Calculated properties

DFT (PBEsol) predicts that delafossite InCuO2 in R-3m, No. 166 has a highest Gamma-point phonon wavenumber of the calculated cell of 658.8 1/cm.

DFT-LDA predicts that Pt3Se4Te2 in P-3m1, No. 164 (remark: doubtful: it relaxed to a cell whose proportions differ from the given one's by over 8%) has a volume per atom of 21 Å³ per atom.

r2SCAN+D4 predicts that ordered ZnS0.5Se0.5 in I4_1/amd, No. 141 (at 2 GPa) has a theoretical E_gap of 0.0 eV.

PBEsol+SOC gives LaCoNiAs2 in I-4m2 (-3% uniaxial strain along [001]) a mean density of states in a window of roughly ±0.2 eV centred on EF of 0.842 states/eV per atom, a maximum site-projected spin moment of 0.375 Bohr magnetons and a maximum absolute local orbital moment of 0.052 Bohr magnetons.